Computed values

r²SCAN run on Dy1.5Lu0.5O3 [Ia-3, No. 206], random solid solution finished: mean nearest neighbour distances (Lu–O) = 2.24 Å, mean nearest neighbour distances (Dy–O) = 2.28 Å